Simulation summary

K2InBr5 in C2 was studied in DFT-r2SCAN, where its hole effective mass (harmonic mean over directions) equals 3.144 mₑ.
aluminum niobate (AlNbO₄) in I4̄m2, tetragonal (+2% (001) biaxial strain, out-of-plane dimension fixed) was studied in PET-OMat-S (machine-learned potential), where its ΔE vs. the undeformed cell equals 12.43 meV/atom and its average in-plane normal stress (+ tensile, − compressive) equals 8.014 GPa.
GaAl2B2As5 in R3m was studied in DFT-PBEsol, where its bulk modulus K equals 86 GPa.
NbO-type tungsten mononitride was studied in OFR2, where its calculated energy band gap equals 0.00 eV.
Pd₃In₂Ge in P6/mmm, hexagonal was studied in MACE-MPA-0 (machine-learned potential) (remark: without LO-TO splitting), where its highest phonon wavenumber at q = 0 (without LO–TO splitting) equals 226 cm-1.
NiCuP₂ in P3̄m1, trigonal was studied in DFT-PBEsol (remark: without LO-TO splitting), where its highest phonon wavenumber at q = 0 (without LO–TO splitting) equals 318 cm-1.
KNaCu₂Se₂ in P3̄m1, trigonal was studied in DFT-r2SCAN, where its calculated energy band gap equals 0.55 eV.
Within rVV10, TiPt₂Se₄Te₂ in P3̄m1, trigonal (remark: without LO-TO splitting) is found to have a highest phonon wavenumber at q = 0 (without LO–TO splitting) of 248 cm-1.